Simulation summary

Calculations on the (211) surface of cubic ErHf3Ru4 [No. 229] with r2SCAN yield a specific surface energy of 2.6 J m⁻². Calculations on the (10-10) surface of Mg4Cd2SeS5 [P3m1] with r2SCAN yield a specific surface energy of 0.5 J m⁻². Calculations on the (11-20) surface of trigonal GaSCl [No. 156] with r²SCAN+rVV10 yield a specific surface energy of 0.5 J m⁻². With r²SCAN+rVV10, we obtain for the (103) surface of LaInTe [P4/nmm] a specific surface energy of 0.6 J m⁻². With r2SCAN, we obtain for the (001) surface of KFeS2 [Pbca] a specific surface energy of 0.5 J m⁻². Calculations on the (100) surface of cubic MgCd3Se4 [No. 215] with r2SCAN yield a specific surface energy of 0.5 J m⁻². Calculations on the (01-1) surface of FeVO4-I with r²SCAN+U yield a specific surface energy of 0.5 J m⁻². With r2SCAN, we obtain for the (0001) surface of hexagonal PtTl [No. 191] a specific surface energy of 0.6 J m⁻². With r²SCAN+rVV10, we obtain for the (310) surface of Ba4PdSb2 [I-42d] (remark: may be polar) a specific surface energy of 0.6 J m⁻². With r²SCAN+rVV10, we obtain for the (001) surface of tetragonal ZnIn2SnAs4 [No. 82] a specific surface energy of 0.8 J m⁻². Calculations on the (010) surface of monoclinic Cu2Be13Te14 [No. 6] with r²SCAN+rVV10 yield a specific surface energy of 0.6 J m⁻². Calculations on the (131) surface of orthorhombic KAuH3 [No. 65] with r²SCAN+rVV10 yield a specific surface energy of 0.2 J m⁻².